Computed values

At the SevenNet-0 (machine-learned potential) level, TaCo2Al in P4/mmm shows an E_f of -0.41 eV atom⁻¹.

At the MACE-MPA-0 (machine-learned potential) level, K2HgSnBr6 in P4/mmm shows a wavenumber of the lowest-lying optical phonon at the Brillouin zone centre (negative if imaginary) of -44.16 cm-1.

At the SCAN level, FeYAsS in P4/nmm (NSP calculation) shows a DOS within ~0.4 eV of E_F of 0.495 states/eV per atom.

According to PBE, ZrSi3C2Ge2 in P3m1 (at p = 15 GPa) has a DOS within ~0.2 eV of E_F of 0.290 states/eV per atom.

At the r2SCAN level, MoZrCN in P4/mmm shows a calculated bandgap of 0.00 eV.

At the PBE level, L12 PdCu3 in Pm-3m shows a wavenumber of the lowest-lying optical phonon at the Brillouin zone centre (negative if imaginary) of 153.5 cm-1.

At the PBE level, ordered Ge1.5Sn1.5N4 in C2 shows a harmonic mean of the directional hole effective masses of 1.602 m0.

At the PET-MAD-S 1.6 (machine-learned potential) level, TaCu in R-3m ((0001) in-plane biaxial strain of +0.75%) shows an energy difference ΔE with respect to the unstrained lattice of 1.863 meV/atom and a ⟨σ_∥⟩ (tension positive) of 2.550 GPa.

At the LDA level, ordered Sb2Se1.5Te1.5 in Pm (uniaxially strained by -2% along [100]) (remark: doubtful: the gap is so narrow that the bands may be crossed or inverted) shows a calculated E_g^dir of 0.446 eV.

At the PBEsol level, Co4GeSi3 in R3 shows an E_f of -0.61 eV atom⁻¹.

At the PBE level, PtPd2IrSi4 in Pm shows a crystal density of 9.889 g/cm³, a mean nearest-neighbour distance of 2.424 angstrom, a lattice parameter a of 5.563 angstrom, a b of 3.541 angstrom, a c lattice constant of 6.074 angstrom and an angle between the a and c axes of the conventional cell of 90.25 deg.

According to PBE, Tl3IrF6 in Fm-3m has a calculated bandgap of 1.22 eV.

According to PBEsol, ReMoO6 in Pmm2 (uniaxially strained by -1.5% along [010]) has a volume per atom of 13.4 Å^3/atom.

According to PBEsol, ordered Cd0.375Hg0.375Zn0.25Se in Cmm2 ((001) in-plane biaxial strain of +2.4%) has an energy difference ΔE with respect to the unstrained lattice of 4.074 meV/atom and a ⟨σ_∥⟩ (tension positive) of 1.038 GPa.

According to PBE, TiHf in R-3m (remark: doubtful: it includes the strain energy of another functional's geometry) has a total energy with respect to the Pmm2 structure of 104.9 meV/atom.

According to HSE06@PBE, a two-dimensional structure of BiTeI (bismuth telluroiodide) (under an in-plane biaxial strain of -0.75%) has a calculated E_g^dir of 2.520 eV.